First-principles data

compound  method  remark  result
Fm-3m PbSe(100) on Amm2 BaTiO3(100)  r2SCAN+rVV10 with HSE06 band edges  this method missed its lab check  CBO (PbSe − BaTiO3) -0.59 eV
I-42m Cu2HgGeS4(110) on R-3m GeSb2Te4(0001)  r2SCAN+rVV10 with HSE06 band edges  this method missed its lab check  CBO (Cu2HgGeS4 − GeSb2Te4) 0.13 eV
rhombohedral GeTe(11-20)/LiZnN(110) heterojunction  r2SCAN+rVV10 with HSE06 band edges  this method missed its lab check  CBO (GeTe − LiZnN) 0.00 eV
cubic CsPbBr3(100)/Ba2NF(10-14) heterojunction  r2SCAN+rVV10 with HSE06 band edges  this method missed its lab check  CBO (CsPbBr3 − Ba2NF) -1.76 eV
R-3m YOF(0001) on Fm-3m PbS(111)  r2SCAN+rVV10 with HSE06 band edges  this method missed its lab check  CBO (YOF − PbS) 2.54 eV
GaAs(111)B/GaP(111)A heterojunction, lattice match 4  r2SCAN+rVV10 with dielectric-dependent hybrid r2SCAN band edges  not checked against measurements  CBO (GaAs − GaP) -0.41 eV
P2/c ScTaO4(110) on Fm-3m PbS(110)  r2SCAN+rVV10 with HSE06 band edges  this method missed its lab check  CBO (ScTaO4 − PbS) 2.04 eV
CuCl(110)/Si3Ge(112) [diamond structure (110)] heterojunction  r2SCAN+rVV10 with HSE06 band edges  this method missed its lab check  CBO (CuCl − Si3Ge) 0.49 eV